Calculated properties

Q: What does r2SCAN give for In on the Sn site (In_Sn) in SnZrTe4 [P-3m1] (1/4 substitution)?
A: The density of states within about 0.4 eV of the Fermi level is 0.330 states/eV per atom.

Q: What does RPBE give for a slab cut parallel to the (100) plane of CoIrGeSi (about 14 Å thick, orientation given in the ordered crystal's axes, with tantalum in place of the outermost germanium)?
A: The work function is 3.91 eV.

Task: estimate the PBE result for ZrHfCN [P21/m].
Answer: density of states within about 0.2 eV of the Fermi level 0.249 states/eV per atom

Q: What does PBE give for Cu3InO2 [R-3m]?
A: The lattice constant a is 5.908 Å, the lattice constant c is 9.872 Å, the density is 5.634 g/cm³, the mean distance to the nearest neighbour is 1.978 Å and the shortest distance between two atoms is 1.869 Å.

Q: What does PBEsol+U give for ZnSiN2(11-20) [P3m1] (13.8 Å thick film) (remark: doubtful: it includes the strain energy of another functional's geometry)?
A: The surface energy is 1.30 J/m².

Task: estimate the LDA result for Bi3SbTe6 [Pm] (remark: doubtful: it includes the strain energy of another functional's geometry).
Answer: energy of mixing from Bi2Te3 and Sb2Te3 in the R-3m structure 1.427 meV/atom

Task: estimate the PBE result for Pd.
Answer: density of states within about 0.2 eV of the Fermi level 2.241 states/eV per atom and mean Fermi velocity 2.783 10⁵ m/s

Q: What does LAK give for the (010) surface of Ta2O5 [Cmmm] (6.6 Å film) (remark: doubtful: it includes the strain energy of another functional's geometry)?
A: The surface energy is 0.83 J/m².

Task: estimate the MACE-MPA-0 (machine-learned potential) result for the (110) surface of MnFe [P4/mmm] (3.4 Å film).
Answer: surface energy 2.42 J/m²

Task: estimate the PBE result for ZnMgO2(11-20) [P3m1] (9.8 Å thick film).
Answer: ionization potential 5.47 eV

Q: What does r2SCAN give for a neutral Cr-on-Te antisite (site 2 of 4) in a sheet of VCr2SeSTe4 (27-atom cell, from the pure elements) (remark: not the ground state; doubtful: it includes the strain energy of another functional's geometry)?
A: The defect formation energy is 0.77 eV.

Q: What does PBEsol give for phenacite-type Ge3N4(0001) (4.6 Å thick film)?
A: The electron affinity is 5.66 eV.